RPBE//rev-vdW-DF2 gives SiH2OC(CH3)(CHC(CH3)(O))(ads) → SiHOC(CH3)(CHC(CH3)(O))(ads) + H(ads) on Mo(110) (remark: not checked against measurements) a ΔE_r (each adsorbed species calculated separately) of -0.21 eV.
RPBE//rev-vdW-DF2 gives the reaction SiH2OH* → SiH2* + OH* on Ru(10-15) (remark: not checked against measurements; a bond is so stretched that an adsorbate may be little more than its pieces) a ΔE_r (each adsorbed species calculated separately) of 0.16 eV.